First-principles data

Al⁻ formation via the gas-phase ion-pair process Al(AsH3) + e → Al⁻ + AsH3⁺ + e | r2SCAN-D4//ωB97X-D3(BJ) (remark: not checked against measurements) | Eth (thermochemical, 0 K) 9.46 eV
ruthenium aluminide (space group Pm-3m, No. 221), one-dimensional strain normal to (100), laterally clamped | RPBE (remark: the structure may change to another form before the highest stress; past the first instability in r2SCAN) | true tensile stress at 42% strain 33.5 GPa | true tensile stress at 45% strain 34.1 GPa | true tensile stress at 48% strain 34.5 GPa | true tensile stress at 51% strain 34.8 GPa | true tensile stress at 54% strain 34.9 GPa | true tensile stress at 57% strain 34.7 GPa
the gas-phase reaction [In(NCO)3]2 → 2 In(NCO)3 | a collision-limit estimate on ωB97M(2)//PBE0-D3(BJ) (remark: not checked against measurements) | maximum possible log10 k∞ at 200 °C, k∞ in s⁻¹ -1.3 | maximum possible log10 k∞ at 300 °C, k∞ in s⁻¹ 2.2 | maximum possible log10 k∞ at 400 °C, k∞ in s⁻¹ 4.7
gaseous Ru(NH2)2, name: diamidoruthenium | B2GP-PLYP-D3(BJ)//ωB97X-D3(BJ) (remark: not checked against measurements; a structure keeps a stray imaginary mode) | VDE (anion) 1.24 eV
Si(100)-(2×1) passivated with one Cl per dimer atom (two per dimer), etch step Cl2(g) → Cl (near the surface, with no covalent bond to it) + Cl (on a further Si), with none of the surface's bonds parted (the first reaction of Cl2 near the Si-Ge back bond of (*Ge)SiCl3; once the site has reacted with 2 Cl2; Ge in place of three of the site's Si neighbours), 1.18 nm² surface cell | rev-vdW-DF2//r2SCAN+rVV10 (remark: r2SCAN+rVV10 missed its lab check on barriers; a higher saddle may lie on the way; another bond may react more easily; includes the strain of a crowded layer) | activation barrier relative to the adsorbed state 1.15 eV | ETS relative to the separated reactants 0.96 eV | overall energy barrier (largest energy rise from any state to any later state) 1.17 eV
copper dialuminide (space group I4/mcm, No. 140), C bound to the Al vacancy, C in 4-fold Al coordination | r2SCAN | Bader charge on C -2.63 e | C Bader volume 18.5 Å^3
Al2O3 on the Ga-terminated GaSb(001) surface, Al atom (bonded to 4 O at 1.72 to 1.81 Å; 5.8 Å into the amorphous Al2O3 from the interface) in a stack | HSE06 (remark: one small model of the interface) | ground-state IAO charge of Al 1.35 e
reaction GaBr3(g) → GaBr2(g) + Br(g) | B2GP-PLYP-D3(BJ)//ωB97X-D3(BJ) (remark: not checked against measurements) | bond strength (BDE, 0 K) 3.49 eV
reaction Ru(EtCp)(dmpd)* → Ru(EtCp)* + dmpd* on Ru(10-11), dmpd: 2,4-dimethylpentadienyl | harmonic transition-state theory on rev-vdW-DF2 (remark: this method missed its lab check on barriers; the path may rise further; only an estimate, as no saddle converged) | log10 kf(200 °C) in s⁻¹ 8.2 | log10 kf(300 °C) in s⁻¹ 9.0 | log10 kf(400 °C) in s⁻¹ 9.6 | lg(k_rev/s⁻¹) at 300 °C, site-normalised, unit coverages -21.5 | log₁₀ of the surface reaction probability per collision from the gas phase at 300 °C 0.0
oxygen vacancy occupied by two hydrogen atoms in low-density amorphous InGaZnO4 (4.75 g/cm³), mean over sites, EF = E_CBM, vs. ½O2 and ½H2 | r2SCAN (remark: a learned potential made the glass; not checked against measurements) | formation energy in charge state +2 3.02 eV | formation energy in charge state 0 3.70 eV
hydroxylated α-Al2O3(0001) surface (15.3 bridging OH nm⁻²), reaction Ru(dmbd)(CO)3 → Ru(dmbd)(CO)2* + CO (neutral ligand's displacement; dmbd = 2,3-dimethylbutadiene), 1.37 nm² surface cell | r2SCAN+rVV10 (remark: not checked against measurements) | activation barrier relative to the adsorbed state 1.75 eV | TS energy vs. separated reactants 1.11 eV | reverse activation energy from the adsorbed products 0.76 eV | overall activation energy, largest rise from any state to a later one, with desorption included 1.75 eV
gas-phase ion-pair formation e⁻ + AcOEt → CH3CHOC(O)CH3⁺ + H⁻ + e⁻, parent molecule: ethyl acetate | PBE0-D3(BJ)//ωB97X-D3(BJ) (remark: not checked against measurements) | Eth (thermochemical, 0 K) 10.09 eV
Pd5AlI2 (space group I4/mmm, No. 139), r2SCAN-optimized geometry | r2SCAN + SOC + Boltzmann transport with a constant mean free path (remark: not checked against measurements; without dispersion, so weakly bound layers or chains may lie too far apart) | transverse orbital magnetoresistance ratio averaged over three axes for field times mean free path of 100 T nm 1.0 % | transverse orbital magnetoresistance ratio averaged over three axes for field times mean free path of 1000 T nm 41 % | longitudinal orbital MR ratio [ρ(B) − ρ(0)]/ρ(0) at Bℓ = 100 T nm, three-axis mean 0.28 % | longitudinal orbital MR ratio [ρ(B) − ρ(0)]/ρ(0) at Bℓ = 1000 T nm, three-axis mean 8.7 %
R3m InGaZnO4 with 11.1% of the Ga atoms replaced by Ta (1.4×10²¹ cm⁻³), Ga and Zn ordered into separate layers, periodic impurities in the neutral charge state, lattice vectors from r2SCAN before doping, SOC off | TASK on r2SCAN geometries (remark: not checked against measurements) | electron Fermi energy (EF − Ec) from the unperturbed host band structure at the same carrier concentration 1.793 eV | electronic density of states at EF from the undoped band structure, rigidly filled with the same number of conduction electrons 3.1e+21 per eV per cm³
gas-phase dissociative ionization e⁻ + SnMe3(O2CH) → SnMe2(O2CH)⁺ + CH3 + 2 e⁻ | PBE0-D3(BJ)//ωB97X-D3(BJ) (remark: not checked against measurements) | Eth (thermochemical, 0 K) 9.03 eV
interstitial H in a stack of orthorhombic Hf0.5Zr0.5O2 between TiN(111) electrodes with 5.6 more O per nm², 2.6 Å inside the electrode from interface 1, 6.3×10¹³ per cm² | PBEsol (remark: one site in one model) | Q_Bader(H) -0.37 e
rutile titanium dioxide (space group P42/mnm, No. 136), Ti monovacancy, charge -3, spin 1/2, about C1 symmetry, nucleus: Ti with 6 O at 1.86 to 2.11 Å, 3.2 Å from the atom with the most spin | HSE06 (remark: this charge is never the stable one) | ⁴⁷Ti principal hyperfine coupling constant (smallest in magnitude) 0.39 MHz | ⁴⁷Ti hyperfine matrix eigenvalue with the second-largest absolute value 0.73 MHz | largest-magnitude principal value of the ⁴⁷Ti hyperfine tensor 0.90 MHz | core spin-polarisation contribution to the ⁴⁷Ti Fermi contact term -0.08 MHz
HfHNCl adsorbed on Hf/N-terminated HfN(100) | RPBE//rev-vdW-DF2 (remark: the same calculation in rev-vdW-DF2 missed its lab check) | E_form using solid Hf and HCl, NH3 and H2 gases as references -2.69 eV
SrHgPb (space group P63mc, No. 186), r2SCAN-optimized geometry | HSE06 + Boltzmann transport with a constant mean free path (remark: the same calculation in r2SCAN missed its lab check) | normal Hall coefficient at 295 K (low field along a, negative for n-type conduction) -90.7 ×10⁻¹⁰ m³/C | low-field ordinary RH (295 K, H ∥ c) -72.3 ×10⁻¹⁰ m³/C | ordinary Hall effect (OHE) coefficient averaged over orientations at 295 K (weak field, negative for electrons) -84.6 ×10⁻¹⁰ m³/C
magnesium oxide, O-site F, N_defect = 1e20 cm^-3, charge state +1, free-carrier scattering omitted | HSE06 (partly with r2SCAN force constants) + T-matrix and Boltzmann transport (remark: the same calculation in r2SCAN missed its lab check on dopants that give free carriers; the defect's scattering is probably a little low) | mean defect scattering rate of 2 THz phonons 0.31 ns⁻¹ | mean defect scattering rate of 3 THz phonons 1.5 ns⁻¹ | mean defect scattering rate of 4 THz phonons 4.1 ns⁻¹ | mean defect scattering rate of 6 THz phonons 14 ns⁻¹ | mean defect scattering rate of 8 THz phonons 69 ns⁻¹ | mean defect scattering rate of 12 THz phonons 95 ns⁻¹
aluminum nitride, diffusion of Al-site Zr via Al vacancies, path: the lowest for long-range travel, charge -2 | PBEsol (remark: a rival form or path lies close; not checked against measurements) | pressure derivative of the migration barrier, dE_m/dP 2.4 Å^3 | strain derivative of the migration barrier for biaxial strain in the (001) plane (tensile positive) 90 meV/% | minimum strain derivative of the migration barrier over orientations, uniaxial stress along [100] (tensile strain positive) 17 meV/% | upper limit over orientations of the slope of hopping barrier versus tensile strain, uniaxial loading along [100] 42 meV/%
aqueous H2O + SiF3(OAs(OH)2) reaction that gives As(OH)3 + SiF3(OH), 1 mol dm⁻³ in pure water, undissociated forms, no explicit solvent | LC-ωPBE-D3(BJ)/SMD//B3LYP-D4 (remark: checked against only a few measurements) | G(products) − G(reactants) at 25 °C -3.2 kJ/mol
β-phase Si3N4(0001) (areal densities: OH 6.0 nm⁻², NH 6.0 nm⁻²), ordered monolayer of the silanetriol C18H40O3Si (O-H* + R-Si(OH)3 → O-Si(OH)2R* + H2O, R = octadecyl) | BEEF-vdW on rev-vdW-DF2 geometries (remark: this kind of calculation missed its lab check; the silanes aren't cross-linked) | surface density that minimises the energy per molecule, of the two values 2 and 4 2.00 molecules/nm²
silicon carbide (space group F-43m, No. 216), H interstitial at the (111) coherent twin boundary, rotation twin, q = +1 | r2SCAN | Bader charge of H at the lowest-energy site in the fault 0.09 e | distance between hydrogen and its closest atom at the energetically most favorable site in the fault 1.109 Å | Q_Bader(H), far from the fault 0.05 e | nearest-neighbor distance of H far from the fault 1.111 Å